Calculated properties

According to LDA, a sheet of ZrS2 (P63mc) (1 layer) has an electron affinity of 5.6 eV.
At the PBEsol level, the (001) surface plane of beta-diantimony trioxide (slab thickness = 5.4 Å) shows an electron affinity of 5.4 eV.
According to LDA, the (001) surface plane of α-cristobalite germanium oxide (slab thickness = 11.0 Å) has an electron affinity of 5.7 eV.
According to PBEsol, the (100) surface of ThSiO4 (I41/amd) (10.7 Å film) has an electron affinity of 2.5 eV.
According to PBE, the (001) surface plane of RbBSe3 (P2_1/c) (slab thickness = 11.9 Å) has an electron affinity of 2.8 eV.
According to LDA, the (11-20) surface plane of Cd3SeTe2 (P3m1) (slab thickness = 8.9 Å) has an electron affinity of 4.2 eV.
According to LDA, a sheet of α-SnO (P4/nmm) (1 layer) has an electron affinity of 2.7 eV. Experiment gives SnO (P4/nmm) an electron affinity of 3.8 eV (printed film about 4 nm thick, UPS).
At the HSE06@PBE level, the (010) surface of Li2PdO2 (Immm) (7.6 Å film) shows an electron affinity of 2.7 eV.